Ag2CuSn in Pmn21, (100) surface, 9.5 Å film by GGA-PBE => average nearest-neighbour interatomic distance 2.819 Å, geometric slab thickness excluding atomic radii 7.259 Å, minimum interatomic distance 2.716 Å
ordered CdS0.2Te0.8 in R3m, (11-20) surface plane, 9.0 Å film by GGA-PBEsol => surface energy 0.24 J/m2
Mo6SbS8 in R-3, neutral sulfur monovacancy (next to 4 Mo), 30-atom cell, from the pure elements by r²SCAN (remark: doubtful: it includes the strain energy of another functional's geometry) => energy of formation 1.70 eV
SnCuO2 in P4mm, isolated sheet, 3 layers by DFT-LDA (remark: doubtful) => electronic density of states at the Fermi level N(EF) 0.279 states/eV per atom
L12 CuNi3, (111) surface plane, 8.1 Å film by GGA-PBE => N(E) within ~0.2 eV of EF 1.300 states/eV per atom, DOS spin polarization near EF -67.34 %, maximum atom-resolved spin moment 0.537 μB
ZrTiSe3Te in Pm, Sn substituting for Ti, 1 in 4 by rev-vdW-DF2 => substitution energy E_sub 2.69 eV
Ba2ZrTiO6 in Fm-3m by WC => formation energy per atom -3.30 eV per atom
ScNbInC in P63mc, (10-10) surface plane, 14.1 Å film by GGA-PBE => computed VBM–CBM gap 0.00 eV